{"compound": "MoSi2-type Zr2Pd", "system": "hydrogen interstitial", "method": "r2SCAN meta-GGA", "binding energy Eb of one inserted H atom [eV]": 0.74, "V(host + one H atom) − V(host) [Å3]": 3.1, "change in total cell magnetisation on addition of one hydrogen atom [μB]": 0.00}
{"compound": "LiAl3SiB2O10", "space_group": "P21", "system": "interstitial H", "method": "r2SCAN meta-GGA", "binding energy Eb of one inserted H atom [eV]": -3.95, "V(host + one H atom) − V(host) [Å3]": 3.4, "change in total cell magnetisation on addition of one hydrogen atom [μB]": 1}
{"compound": "CoNiBeSi", "space_group": "P21", "system": "interstitial H", "method": "r2SCAN meta-GGA", "binding energy Eb of one inserted H atom [eV]": -0.34, "V(host + one H atom) − V(host) [Å3]": 2.7, "change in total cell magnetisation on addition of one hydrogen atom [μB]": 0.17}
{"compound": "NiCo3As4Te4", "space_group": "R3, no. 146", "system": "hydrogen interstitial", "method": "r2SCAN meta-GGA", "remark": "in a cell of 12 atoms", "binding energy Eb of one inserted H atom [eV]": -0.57, "V(host + one H atom) − V(host) [Å3]": 9.1}
{"compound": "Sc12V8C19", "space_group": "R-3m, no. 166", "system": "hydrogen interstitial", "method": "r2SCAN meta-GGA", "binding energy Eb of one inserted H atom [eV]": 1.19, "V(host + one H atom) − V(host) [Å3]": -1.0, "change in total cell magnetisation on addition of one hydrogen atom [μB]": 0.00}
{"compound": "Fe3Sn", "space_group": "Pm-3m", "system": "interstitial H", "method": "r2SCAN meta-GGA", "remark": "in a cell of 8 atoms", "binding energy Eb of one inserted H atom [eV]": 0.03, "V(host + one H atom) − V(host) [Å3]": 1.2}
{"compound": "Gd2O3", "space_group": "Ia-3, no. 206", "system": "hydrogen interstitial", "method": "r2SCAN meta-GGA", "binding energy Eb of one inserted H atom [eV]": -1.98, "V(host + one H atom) − V(host) [Å3]": 5.1, "change in total cell magnetisation on addition of one hydrogen atom [μB]": 1}
{"compound": "CoNi2B3", "space_group": "Cmcm, no. 63", "system": "hydrogen interstitial", "method": "r2SCAN meta-GGA", "binding energy Eb of one inserted H atom [eV]": -1.35, "V(host + one H atom) − V(host) [Å3]": 2.6, "change in total cell magnetisation on addition of one hydrogen atom [μB]": 0.00}
{"compound": "Yb6Cu22Zn", "space_group": "Immm, no. 71", "system": "hydrogen interstitial", "method": "r2SCAN meta-GGA", "binding energy Eb of one inserted H atom [eV]": 1.10, "V(host + one H atom) − V(host) [Å3]": -3.1, "change in total cell magnetisation on addition of one hydrogen atom [μB]": 0.00}
{"compound": "Mg3FeSi4O12", "space_group": "Pm, no. 6", "system": "hydrogen interstitial", "method": "r2SCAN+U", "binding energy Eb of one inserted H atom [eV]": -3.05, "V(host + one H atom) − V(host) [Å3]": 2.4, "change in total cell magnetisation on addition of one hydrogen atom [μB]": 1}
{"compound": "In2Al4O9", "space_group": "P-3c1", "system": "interstitial H", "method": "r2SCAN meta-GGA", "remark": "may include the filling of a band", "binding energy Eb of one inserted H atom [eV]": -2.67}
{"compound": "Ti2GaGe3", "space_group": "Pmma", "system": "interstitial H", "method": "r2SCAN meta-GGA", "remark": "in a cell of 24 atoms", "binding energy Eb of one inserted H atom [eV]": -0.55, "V(host + one H atom) − V(host) [Å3]": 4.2}
{"compound": "Fe16Co32Si15", "space_group": "Im-3m, no. 229", "system": "hydrogen interstitial", "method": "r2SCAN meta-GGA", "binding energy Eb of one inserted H atom [eV]": 0.03, "V(host + one H atom) − V(host) [Å3]": 1.9, "change in total cell magnetisation on addition of one hydrogen atom [μB]": 0.99, "drop in the cell's total magnetization with one H atom added [μB]": -0.99}
{"compound": "MgWN2", "space_group": "R3m", "system": "interstitial H", "method": "r2SCAN meta-GGA", "remark": "may include the filling of a band", "binding energy Eb of one inserted H atom [eV]": -3.15}
{"compound": "α-MnS", "space_group": "Fm-3m, no. 225", "system": "hydrogen interstitial", "method": "r2SCAN meta-GGA", "binding energy Eb of one inserted H atom [eV]": -1.94, "V(host + one H atom) − V(host) [Å3]": 5.6, "change in total cell magnetisation on addition of one hydrogen atom [μB]": 1}
{"compound": "La12ZrPd12Sn11", "space_group": "Amm2", "system": "interstitial H", "method": "r2SCAN meta-GGA", "binding energy Eb of one inserted H atom [eV]": 0.92, "V(host + one H atom) − V(host) [Å3]": 2.1, "change in total cell magnetisation on addition of one hydrogen atom [μB]": -0.97}
{"compound": "Sc3SbTe3", "space_group": "P-3, no. 147", "system": "hydrogen interstitial", "method": "r2SCAN+rVV10", "binding energy Eb of one inserted H atom [eV]": -1.02, "V(host + one H atom) − V(host) [Å3]": 2.5, "change in total cell magnetisation on addition of one hydrogen atom [μB]": 0.00}
{"compound": "TaCo", "space_group": "Pm-3m", "system": "interstitial H", "method": "r2SCAN meta-GGA", "binding energy Eb of one inserted H atom [eV]": -0.25, "V(host + one H atom) − V(host) [Å3]": 2.4, "change in total cell magnetisation on addition of one hydrogen atom [μB]": 0.65, "drop in the cell's total magnetization with one H atom added [μB]": -0.65}
{"compound": "MgSc7In8Te16", "space_group": "C2/m, no. 12", "system": "hydrogen interstitial", "method": "r2SCAN meta-GGA", "binding energy Eb of one inserted H atom [eV]": -1.21, "V(host + one H atom) − V(host) [Å3]": -9.4, "change in total cell magnetisation on addition of one hydrogen atom [μB]": 0.00}
{"compound": "TaWC2", "space_group": "P6_3/mmc, no. 194", "system": "hydrogen interstitial", "method": "r2SCAN meta-GGA", "binding energy Eb of one inserted H atom [eV]": -1.92, "V(host + one H atom) − V(host) [Å3]": 2.5, "change in total cell magnetisation on addition of one hydrogen atom [μB]": 0.00}
{"compound": "ZnGaSbTe", "space_group": "Pmn21", "system": "interstitial H", "method": "r2SCAN+rVV10", "binding energy Eb of one inserted H atom [eV]": -1.84, "V(host + one H atom) − V(host) [Å3]": 22.1, "change in total cell magnetisation on addition of one hydrogen atom [μB]": 0.00}
{"compound": "BeAl2SiO6", "space_group": "Pna2_1, no. 33", "system": "hydrogen interstitial", "method": "r2SCAN meta-GGA", "binding energy Eb of one inserted H atom [eV]": -3.82, "V(host + one H atom) − V(host) [Å3]": 2.9, "change in total cell magnetisation on addition of one hydrogen atom [μB]": 1}
{"compound": "Na2CdTe2", "space_group": "Cmc2_1, no. 36", "system": "hydrogen interstitial", "method": "r2SCAN+rVV10", "binding energy Eb of one inserted H atom [eV]": -1.76, "V(host + one H atom) − V(host) [Å3]": 1.0, "change in total cell magnetisation on addition of one hydrogen atom [μB]": 1}
{"compound": "Co2BeSi", "space_group": "Fm-3m, no. 225", "system": "hydrogen interstitial", "method": "r2SCAN meta-GGA", "binding energy Eb of one inserted H atom [eV]": -1.44, "V(host + one H atom) − V(host) [Å3]": 4.4, "change in total cell magnetisation on addition of one hydrogen atom [μB]": 0.00}
{"compound": "Al2Si2O7", "space_group": "P21/c", "system": "interstitial H", "method": "r2SCAN meta-GGA", "binding energy Eb of one inserted H atom [eV]": -3.05, "V(host + one H atom) − V(host) [Å3]": 2.0, "change in total cell magnetisation on addition of one hydrogen atom [μB]": 1}
{"compound": "ReB3", "space_group": "R-3m, no. 166", "system": "hydrogen interstitial", "method": "r2SCAN meta-GGA", "binding energy Eb of one inserted H atom [eV]": -0.64, "V(host + one H atom) − V(host) [Å3]": 4.5, "change in total cell magnetisation on addition of one hydrogen atom [μB]": 0.00}
{"compound": "ZrPdZn", "space_group": "P6_3/mmc, no. 194", "system": "hydrogen interstitial", "method": "r2SCAN meta-GGA", "binding energy Eb of one inserted H atom [eV]": -0.14, "V(host + one H atom) − V(host) [Å3]": 2.2, "change in total cell magnetisation on addition of one hydrogen atom [μB]": 0.00}
{"compound": "Lu6Ni16Ge7", "space_group": "Fm-3m, no. 225", "system": "hydrogen interstitial", "method": "r2SCAN meta-GGA", "remark": "in a cell of 29 atoms", "binding energy Eb of one inserted H atom [eV]": 1.12, "V(host + one H atom) − V(host) [Å3]": -1.7}
{"compound": "ReRuAlSi2", "space_group": "I4mm", "system": "interstitial H", "method": "r2SCAN meta-GGA", "binding energy Eb of one inserted H atom [eV]": -0.90, "V(host + one H atom) − V(host) [Å3]": 4.5, "change in total cell magnetisation on addition of one hydrogen atom [μB]": 1.02}
{"compound": "Fe3Co8Si5", "space_group": "Pm-3m", "system": "interstitial H", "method": "r2SCAN meta-GGA", "remark": "in a cell of 16 atoms", "binding energy Eb of one inserted H atom [eV]": -1.56, "V(host + one H atom) − V(host) [Å3]": 2.8}
{"compound": "Pt3Ge2", "space_group": "Cmcm", "system": "interstitial H", "method": "r2SCAN meta-GGA", "binding energy Eb of one inserted H atom [eV]": -0.55, "V(host + one H atom) − V(host) [Å3]": -0.1, "change in total cell magnetisation on addition of one hydrogen atom [μB]": 0.00}
{"compound": "Lu3Y4Pd4", "space_group": "I4/mmm, no. 139", "system": "hydrogen interstitial", "method": "r2SCAN meta-GGA", "binding energy Eb of one inserted H atom [eV]": 1.17, "V(host + one H atom) − V(host) [Å3]": 2.3, "change in total cell magnetisation on addition of one hydrogen atom [μB]": 0.74}